Simulation summary

Compound; Space group; Case; Method; Remark; Result
hexagonal LaTiGe3; No. 194; r2SCAN structure; LAK; -; "Sharvin conductance per unit area through the (0001) plane 0.243 ×10¹⁵ S/m²; Sharvin conductance per unit area through the (10-10) plane 0.230 ×10¹⁵ S/m²; Sharvin conductance per unit area through the (11-20) plane 0.233 ×10¹⁵ S/m²; Sharvin conductance per unit area through the (10-11) plane 0.227 ×10¹⁵ S/m²"
monoclinic zirconium oxide; -; sulfur dopant on an oxygen site (S_O), on the O site with 3 Zr neighbours at a mean 2.09 Å, net spin 0 μB at charge 0 and 1 μB at charge -1; HISS + one-dimensional multiphonon theory with HSE06 coupling; "from an extrapolated curve; near or past the s-wave limit, so it only shows fast capture; such values missed their lab check badly, and real capture can be far faster"; electron capture cross section by direct multiphonon emission at 300 K for the defect in charge state 0 1.8e-14 cm²